At the HSE level, orthorhombic Mg$_5$SeS$_2$Te$_2$ (space group Imm2) (remark: doubtful: it includes the strain energy of another functional's geometry) shows a Mg$_5$Se$_3$Te$_2$–Mg$_5$S$_3$Te$_2$ mixing energy (Imm2 endmembers as reference) of 1.174 meV atom⁻¹.